Simulation summary

Hf2RhAu3 (No. 99), Zr on the Hf site (Zr(Hf)) (next to 6 Au and 4 Rh), site fraction 1/8; HISS; mean density of states in a window of roughly ±0.4 eV centred on EF: 0.311 states/eV per atom
Mo3Al8 (No. 12), Au on the Mo site (Au(Mo)) (11-fold site), 11.1% Au doping; r²SCAN+SOC; mean density of states in a window of roughly ±0.4 eV centred on EF: 0.251 states/eV per atom
Ir2Co5Ni3 (No. 8); r²SCAN; mean density of states in a window of roughly ±0.4 eV centred on EF: 0.936 states/eV per atom; spin polarization ratio near the Fermi energy: -48.35 %; maximum local spin moment: 2.007 μ_B
delta1-MoN, Sc on the Mo site (Sc(Mo)), 25% Sc doping; MS-B86bl; mean density of states in a window of roughly ±0.4 eV centred on EF: 0.273 states/eV per atom
D019 MoIr3, La on the Mo site (La(Mo)), site fraction 1/6; GGA-PBEsol; mean density of states in a window of roughly ±0.4 eV centred on EF: 0.585 states/eV per atom
CuZnCr4S8 (No. 119), neutral vacancy on the Cr sublattice (V(Cr)), cell size N_atoms = 28; r²SCAN; mean density of states in a window of roughly ±0.4 eV centred on EF: 0.357 states/eV per atom; spin polarization ratio near the Fermi energy: 65.47 %; net magnetic moment of the simulation cell (spin only): 16.16 μ_B; maximum local spin moment: 2.844 μ_B
Zr2TiMoZn2 (No. 65); r²SCAN+SOC; mean density of states in a window of roughly ±0.4 eV centred on EF: 0.805 states/eV per atom; formation energy referenced to the Cmmm phases of Ti3MoZn2 and Zr3MoZn2: -1.966 meV atom⁻¹
VW5Mo6 (No. 71), Pb on the Mo site (Pb(Mo)) (next to 2 V and 6 W), site fraction 1/12; optB88-vdW; mean density of states in a window of roughly ±0.4 eV centred on EF: 0.588 states/eV per atom
LaPd4Ag2 (No. 139), neutral Ag antisite on the Pd site (Ag(Pd)), cell size N_atoms = 28; HSE06; mean density of states in a window of roughly ±0.4 eV centred on EF: 0.297 states/eV per atom
TaWMo2N4 (No. 164), Ti on the Mo site (Ti(Mo)), site fraction 1/8; r²SCAN+rVV10; mean density of states in a window of roughly ±0.4 eV centred on EF: 0.313 states/eV per atom
Mg2AuGa2 (C2/m), Li substituting for Au, 1 in 6; r²SCAN; mean density of states in a window of roughly ±0.4 eV centred on EF: 0.278 states/eV per atom
TiCu2Al (No. 225); r²SCAN-L; mean density of states in a window of roughly ±0.4 eV centred on EF: 0.437 states/eV per atom
Y2PTe (No. 160), Zr on the Y site (Zr(Y)) (3-fold site), site fraction 1/14; HSE06; mean density of states in a window of roughly ±0.4 eV centred on EF: 0.352 states/eV per atom
NbMoSi2C4 (No. 156), Sb on the Si site (Sb(Si)) (site 1 of 2), site fraction 1/8; GGA-PBEsol; mean density of states in a window of roughly ±0.4 eV centred on EF: 0.475 states/eV per atom
Sb8Se3 (C2/m); MS-PBEl; mean density of states in a window of roughly ±0.4 eV centred on EF: 0.172 states/eV per atom
V3Mo3B4 (No. 5); HSE06; mean density of states in a window of roughly ±0.4 eV centred on EF: 0.328 states/eV per atom